Crystal, Space group, Case, Method, Remark, Surface energy [J/m2]
BaPdGeSi2, I4mm, "(100) surface, 4.4 Å film", HSE12s, doubtful: it includes the strain energy of another functional's geometry, 0.80
tetragonal CaIn2Ir4Sn4(001), "I-42m, no. 121", 9.6 Å slab, r2SCAN+SOC, doubtful: it includes the strain energy of another functional's geometry, 1.51
orthorhombic Sr2IrO3(100), "Immm, no. 71", 5.5 Å slab, BEEF-vdW, doubtful: it includes the strain energy of another functional's geometry, 1.33
monoclinic Cu2HfS3(010), "P2_1/m, no. 11", 9.1 Å slab, GGA-PBEsol, -, 0.67
α-PbO2(010), -, 14.8 Å slab, LDA, doubtful: it includes the strain energy of another functional's geometry, 1.20
rhombohedral BaSrMgPd(11-20), "R3m, no. 160", 4.6 Å slab, MACE-MPA-0 (machine-learned potential), -, 0.34
tetragonal FeCo4Al5(110), "P4/mmm, no. 123", 6.0 Å slab, GGA-PBEsol, -, 2.45
cubic Rb2TaCl6(111), "Fm-3m, no. 225", 17.2 Å slab, r²SCAN, -, 0.09
hexagonal TaRh3(0001), "P6_3/mmc, no. 194", 11.0 Å slab, WC, doubtful: it includes the strain energy of another functional's geometry, 2.66
monoclinic Be2ZnTe3(010), "Cc, no. 9", 18.3 Å slab, MACE-MPA-0 (machine-learned potential), -, 0.29
Ti2VC2, C2/m, "(001) surface, 22.1 Å film", PET-OMAD-S (machine-learned potential), -, 2.41
tetragonal NiCuIn4(101), "P4/mmm, no. 123", 14.3 Å slab, OFR2, doubtful: it includes the strain energy of another functional's geometry, 0.92
orthorhombic V2Pd3(001), "Cmcm, no. 63", 8.7 Å slab, MACE-MPA-0 (machine-learned potential), -, 1.57
monoclinic Lu5Ir2(001), "C2/c, no. 15", 3.5 Å slab, GGA-PBEsol, -, 1.33
orthorhombic SrMgH4(010), "Cmc2_1, no. 36", 6.6 Å slab, r²SCAN, -, 0.36
monoclinic K2IrCl2Br4(001), "C2/m, no. 12", 5.8 Å slab, vdW-DF-cx, -, 0.20
hexagonal ZrAuIn(11-20), "P6_3mc, no. 186", 9.1 Å slab, r²SCAN, -, 1.62
hexagonal Sr3PdSn3Bi2(10-10), "P-62m, no. 189", 21.2 Å slab, GGA-PBEsol, -, 0.48
tetragonal CsAgBr2(100), "P4/nmm, no. 129", 10.4 Å slab, GGA-PBEsol, -, 0.16
tetragonal Sc2RuZn4(100), "P4/nmm, no. 129", 16.7 Å slab, HISS, doubtful: it includes the strain energy of another functional's geometry, 1.53
Sr4Mg3Ag, P4/mmm, "(110) surface, 5.7 Å film", PET-OMAD-S (machine-learned potential), -, 0.37
SnSeTe, Pnma, "(110) surface, 7.8 Å film", HSEsol, doubtful: it includes the strain energy of another functional's geometry, 0.29
tetragonal Mg2LaPd2(100), "I4/mmm, no. 139", 6.2 Å slab, GGA-PBEsol, -, 1.08
tetragonal InAl5(110), "P4/mmm, no. 123", 4.2 Å slab, GGA-PBEsol, -, 0.94